LuSc$_{3}$O$_{6}$ in #15 by PBE -> energy above competing phases 81 meV/atom
Na$_{4}$FeO$_{3}$ in #36 by r²SCAN -> energy above competing phases 1 meV/atom
Al$_{2}$Ti$_{2}$O$_{7}$ in #8 by r²SCAN -> energy above competing phases 49 meV/atom
V$_{2}$SiO$_{5}$ in #70 by r2SCAN+U -> energy above competing phases -17 meV/atom
CsPSO$_{6}$ in #11 by r2SCAN+rVV10 -> energy above competing phases 61 meV/atom
VMoO$_{5}$ in #85 by r2SCAN+U -> energy above competing phases 54 meV/atom
RbCoO2 in I-42d by r2SCAN+rVV10 -> energy above competing phases 12 meV/atom
CdNiF$_{5}$ in #15 by r2SCAN+U -> energy above competing phases 26 meV/atom
Sr2CrRuO6 in P4/mmm by r²SCAN -> energy above competing phases 26 meV/atom, cohesive energy 5.44 eV/atom
CoF$_{3}$ in #136 by r2SCAN+U -> energy above competing phases 30 meV/atom
InAlCm$_{2}$O$_{6}$ in #14 by r²SCAN -> energy above competing phases 30 meV/atom
Bi6Mg3Te2Br8 in P-1 by r2SCAN+rVV10 -> energy above competing phases 57 meV/atom
KSbTe$_{2}$ in #166 by r²SCAN -> energy above competing phases -5 meV/atom
Y$_{2}$Mg$_{7}$S$_{10}$ in #2 by HSE06 -> energy above competing phases 37 meV/atom
(H3O)4K3Li(SO4)4 in Pc by r2SCAN+rVV10 -> energy above competing phases 35 meV/atom
CrTiSiO5 in C2/c, No. 15 by r2SCAN+U -> energy above competing phases -1 meV/atom
Cs$_{2}$GaH$_{4}$I in #11 by r²SCAN -> energy above competing phases 15 meV/atom
CsGeIBr$_{2}$ in #123 by r2SCAN+rVV10 -> energy above competing phases 19 meV/atom
Zr$_{3}$N$_{3}$SCl in #166 by r2SCAN+rVV10 -> energy above competing phases 0 meV/atom, cohesive energy 6.69 eV/atom
InSBr in #14 by r²SCAN -> energy above competing phases -2 meV/atom
As$_{2}$O$_{3}$ in #2 by r2SCAN+D4 -> energy above competing phases 23 meV/atom
CaLa$_{2}$S$_{4}$ in #55 by r²SCAN -> energy above competing phases 65 meV/atom
LiReNF$_{5}$ in #2 by r²SCAN -> energy above competing phases 3 meV/atom
LaCoO$_{3}$ in #2 by r2SCAN+U -> energy above competing phases -29 meV/atom
Rb$_{2}$SmScTe$_{4}$ in #166 by r2SCAN+rVV10 -> energy above competing phases 24 meV/atom
MnPa$_{2}$O$_{6}$ in #71 by r2SCAN+U -> energy above competing phases -52 meV/atom
SrCa$_{3}$B$_{16}$O$_{28}$ in #6 by r²SCAN -> energy above competing phases 5 meV/atom
AsSeS in #152 by r²SCAN -> energy above competing phases 33 meV/atom
Nb$_{2}$Mn$_{3}$Fe in #194 by r²SCAN -> energy above competing phases -6 meV/atom, states at Fermi level 0.75 per eV per atom
MgRu$_{2}$P$_{2}$ in #139 by r²SCAN -> energy above competing phases -54 meV/atom, states at Fermi level 0.38 per eV per atom
Na$_{2}$WTcO$_{6}$ in #14 by r²SCAN -> energy above competing phases 16 meV/atom
Ba$_{3}$Gd$_{2}$Th$_{5}$As$_{10}$ in #166 by r2SCAN+rVV10 -> energy above competing phases 10 meV/atom, cohesive energy 5.50 eV/atom, states at Fermi level 0.21 per eV per atom